## Co₂FeIn₂Ir₂Mn in P4̄m2, 100% unlike-species pairs, P4̄m2 ordering
PBEsol results
volume: 14.1 Å3/atom

## CuGe₂NiY in I4̄m2
MACE-MPA-0 (machine-learned potential) results
ΔEf: -0.60 eV atom⁻¹

## Co₃InMn₂ in Cmmm, cell parameters taken from Mn₂Co₃Al
PBEsol results
avg. NN distance rNN: 2.367 Å
mean bond length between the In site and its 14 nearest neighbours: 2.625 Å

## Pb2SiC in R3m, at 1.5 GPa
HSE06 results
volume: 21.1 Å3/atom